{"compound": "monoclinic ZrO2", "space_group": "P2_1/c", "system": "V(O)–Sr(Zr) center, charge -1, spin 1/2, on the O site with 3 Zr at a mean 2.09 Å, about C1 symmetry, nucleus: Zr with 7 O at 2.04 to 2.29 Å, 3.53 Å from the atom with the most spin", "method": "DD-PBE0 on HSE06 geometries", "remark": "hardly checked against measurements for such a metal; the orbital term is left out, and may be large; the isotropic part lacks core polarization", "Zr-91 spin-dipolar hyperfine constant A_dip (A∥ = A_iso + 2A_dip) [MHz]": -0.70}